MgRh2ZnGa2 in P-3m1; DFT (PBEsol); energy of formation -0.5 eV per atom
HfRhPt in P63/mmc; vdW-DF-cx; energy of formation -1.0 eV per atom
ordered In1.5Ga0.5Sb in P-3m1; DFT (r2SCAN); energy of formation 0.1 eV per atom
HfRhSi2 in Pmn21; DFT (r2SCAN); energy of formation -0.7 eV per atom
Ba5SSe4 in Immm; OFR2; energy of formation -2.2 eV per atom
HfZnIn2 in P4/mmm; WC; energy of formation -0.2 eV per atom
K2VMnF6 in Fm-3m; LAK; energy of formation -3.2 eV per atom
ScHf3Ta2 in P-62m; DFT (PBEsol); energy of formation 0.1 eV per atom
La2H2ClI3 in P3m1; r2SCAN+D3(BJ); energy of formation -1.8 eV per atom
MgPtSn in F-43m; PET-MAD-S 1.6 (machine-learned potential); energy of formation -0.7 eV per atom
Ni5Ag in P4/mmm; BLYP; energy of formation 0.1 eV per atom
BaInAlGe2 in P3m1; MS0 (remark: doubtful: it includes the strain energy of another functional's geometry); energy of formation -0.4 eV per atom
Na2CuSbS4 in I-42m; hybrid DFT (HSE06); energy of formation -0.6 eV per atom
Cs2CaH4 in I4/mmm; PET-MAD-S 1.6+D3(BJ) (machine-learned potential); energy of formation -0.5 eV per atom
In5AlAs6 in P-4m2; DFT (r2SCAN); energy of formation -0.4 eV per atom
Ca2CuO3 in Immm; r2SCAN+rVV10; energy of formation -2.5 eV per atom